anatase TiO2 [I41/amd] by an optimally tuned hybrid (PBE-based) => computed difference between the minimum direct gap and the fundamental gap with the optimally tuned hybrid functional 0.34 eV, tuned short-range exact-exchange admixture 20.6 %, spread of the Wannier function used for tuning 1.12 Å²
P4O3S6 [P21/m] by an optimally tuned hybrid (PBE-based) => computed difference between the minimum direct gap and the fundamental gap with the optimally tuned hybrid functional 0.00 eV, tuned short-range exact-exchange admixture 40.3 %, spread of the Wannier function used for tuning 2.06 Å²
CaFe2O4-type Y2SrO4 by an optimally tuned hybrid (PBE-based, with a spin-orbit correction) => computed difference between the minimum direct gap and the fundamental gap with the optimally tuned hybrid functional 0.00 eV
zircon-type VYO4, permittivity: HSE06 by an optimally tuned hybrid (PBE-based, from HSE06's permittivity, with a spin-orbit correction) => computed difference between the minimum direct gap and the fundamental gap with the optimally tuned hybrid functional 0.00 eV
InNaS2 [R-3m, #166] by an optimally tuned hybrid (PBE-based, with a spin-orbit correction) => computed difference between the minimum direct gap and the fundamental gap with the optimally tuned hybrid functional 0.23 eV
Sn3FeCu2S8 [R-3m, #166] by an optimally tuned hybrid (PBE-based, with a spin-orbit correction) => computed difference between the minimum direct gap and the fundamental gap with the optimally tuned hybrid functional 0.09 eV
VCdCuO4 [Cmcm, #63] by an optimally tuned hybrid (PBE-based, with a spin-orbit correction) => computed difference between the minimum direct gap and the fundamental gap with the optimally tuned hybrid functional 0.10 eV
chalcopyrite ZnGeP2 by an optimally tuned hybrid (PBE-based, with a spin-orbit correction) => computed difference between the minimum direct gap and the fundamental gap with the optimally tuned hybrid functional 0.16 eV
MgCu2SiSe2S2 [C2, #5] by an optimally tuned hybrid (PBE-based, with a spin-orbit correction) => computed difference between the minimum direct gap and the fundamental gap with the optimally tuned hybrid functional 0.00 eV
SrBi2O6 [P-31m] by an optimally tuned hybrid (PBE-based, with a spin-orbit correction) => computed difference between the minimum direct gap and the fundamental gap with the optimally tuned hybrid functional 0.15 eV
AuBiO3 [Pnma, #62] by an optimally tuned hybrid (PBE-based, with a spin-orbit correction) => computed difference between the minimum direct gap and the fundamental gap with the optimally tuned hybrid functional 0.02 eV
mullite-type Ga4Bi2O9 by an optimally tuned hybrid (PBE-based, with a spin-orbit correction) => computed difference between the minimum direct gap and the fundamental gap with the optimally tuned hybrid functional 0.06 eV
ZnCu2SiSe2S2 [P1, #1] by an optimally tuned hybrid (PBE-based, with a spin-orbit correction) => computed difference between the minimum direct gap and the fundamental gap with the optimally tuned hybrid functional 0.00 eV
BiNbO4 [Pnna] by an optimally tuned hybrid (PBE-based, with a spin-orbit correction) => computed difference between the minimum direct gap and the fundamental gap with the optimally tuned hybrid functional 0.14 eV
W2PbO8 [P2/c, #13] by an optimally tuned hybrid (PBE-based, with a spin-orbit correction) => computed difference between the minimum direct gap and the fundamental gap with the optimally tuned hybrid functional 0.10 eV
In2SiS3 [P-1, #2] by an optimally tuned hybrid (PBE-based, with a spin-orbit correction) => computed difference between the minimum direct gap and the fundamental gap with the optimally tuned hybrid functional 0.29 eV
K5ScO4 [Pmmn] by an optimally tuned hybrid (PBE-based) => computed difference between the minimum direct gap and the fundamental gap with the optimally tuned hybrid functional 0.00 eV, tuned short-range exact-exchange admixture 26.8 %, spread of the Wannier function used for tuning 1.27 Å²
YCsS4 [P4/nbm, #125] by an optimally tuned hybrid (PBE-based, with a spin-orbit correction) => computed difference between the minimum direct gap and the fundamental gap with the optimally tuned hybrid functional 0.22 eV
Mg5Te4S [I-4m2] by an optimally tuned hybrid (PBE-based, with a spin-orbit correction) => computed difference between the minimum direct gap and the fundamental gap with the optimally tuned hybrid functional 0.00 eV
K3BrCl2 [P-3m1, #164] by an optimally tuned hybrid (PBE-based, with a spin-orbit correction) => computed difference between the minimum direct gap and the fundamental gap with the optimally tuned hybrid functional 0.00 eV
MoBa3O6 [P2_1/c, #14] by an optimally tuned hybrid (PBE-based, with a spin-orbit correction) => computed difference between the minimum direct gap and the fundamental gap with the optimally tuned hybrid functional 0.13 eV
TlSnPS4 [Pna21] by an optimally tuned hybrid (PBE-based, with a spin-orbit correction) => computed difference between the minimum direct gap and the fundamental gap with the optimally tuned hybrid functional 0.00 eV
ZnSnSbP [Cc] by an optimally tuned hybrid (PBE-based, with a spin-orbit correction) => computed difference between the minimum direct gap and the fundamental gap with the optimally tuned hybrid functional 0.00 eV
WMgYNaO6 [P2_1, #4] by an optimally tuned hybrid (PBE-based, with a spin-orbit correction) => computed difference between the minimum direct gap and the fundamental gap with the optimally tuned hybrid functional 0.04 eV
Na4WO5 [P-1] by an optimally tuned hybrid (PBE-based, with a spin-orbit correction) => computed difference between the minimum direct gap and the fundamental gap with the optimally tuned hybrid functional 0.02 eV
LiGaSe2 [Pna21] by an optimally tuned hybrid (PBE-based, with a spin-orbit correction) => computed difference between the minimum direct gap and the fundamental gap with the optimally tuned hybrid functional 0.00 eV
ULu2O6 [Immm, #71] by an optimally tuned hybrid (PBE-based, with a spin-orbit correction) => computed difference between the minimum direct gap and the fundamental gap with the optimally tuned hybrid functional 0.10 eV
InSbSe [Pbam, #55] by an optimally tuned hybrid (PBE-based, with a spin-orbit correction) => computed difference between the minimum direct gap and the fundamental gap with the optimally tuned hybrid functional 0.00 eV
β-Ga2O3 by an optimally tuned hybrid (PBE-based, with a spin-orbit correction) => computed difference between the minimum direct gap and the fundamental gap with the optimally tuned hybrid functional 0.01 eV
Zn2CdMg2Te5 [C2, #5] by an optimally tuned hybrid (PBE-based, with a spin-orbit correction) => computed difference between the minimum direct gap and the fundamental gap with the optimally tuned hybrid functional 0.00 eV
Ca4ZnO5 [I4] by an optimally tuned hybrid (PBE-based, with a spin-orbit correction) => computed difference between the minimum direct gap and the fundamental gap with the optimally tuned hybrid functional 0.04 eV
LaRbS4 [P4/nbm, #125] by an optimally tuned hybrid (PBE-based, with a spin-orbit correction) => computed difference between the minimum direct gap and the fundamental gap with the optimally tuned hybrid functional 0.47 eV